Computed values

## (101)-oriented alpha-cristobalite SiO<sub>2</sub> with 4.9 Q3 Si-OH surface sites per nm², band of the rock of CH3 bonded to C (mixed with the twist of CH2 bonded to C and Mo; the higher in wavenumber of 2 such; one mode per cell) at the reacting site after the step O-MoCl4* + AlEt3 → O-MoEtCl3* + AlEt2Cl (earlier: MoCl5 binds at O-H and loses Cl as HCl), cell covering 1.6 square nanometres
PBEsol results
remark: not checked against measurements; another conformer than in r2SCAN+rVV10; the product may have lower forms
absolute IR intensity A per cell (E-field perpendicular to the surface): 0.1 km/mol